{"compound": "KBiTi2O6", "space_group": "R3, No. 146", "method": "r²SCAN", "volume [Å3/atom]": 12.4}
{"compound": "YbSiF6", "space_group": "R-3m", "method": "r²SCAN", "volume [Å3/atom]": 11.0}